Computed values

Interstitial H (charge -1; 0.5 Å into the amorphous SiO2 from the interface; nearest its centre are H at 0.0 Å, Si at 1.5 Å and O at 2.3 Å) in a stack of SiO2 on Si(111) was studied in PBEsol on HSE06 geometries (remark: atoms' shifts narrowly missed their lab check; one small model of the interface), where its initial-state shift in the 2p binding energy of one silicon atom caused by the defect centered 1.5 Å away equals -0.88 eV, its initial-state shift in the 1s binding energy of one oxygen atom caused by the defect centered 2.3 Å away equals -0.91 eV, its initial-state shift in the 2p binding energy of one silicon atom caused by the defect centered 2.6 Å away equals -0.76 eV, its defect-induced O 1s XPS binding energy shift in the initial-state approximation for the one atom of the lower-valued of 2 types located 2.7 Å from the center of the defect equals -0.39 eV, its defect-induced chemical shift of the oxygen 1s binding energy (initial state, one atom, higher-valued of 2 environments at 2.7 Å from the defect centre) equals -0.32 eV and its initial-state shift in the 1s binding energy of one oxygen atom caused by the defect centered 2.8 Å away equals -0.42 eV.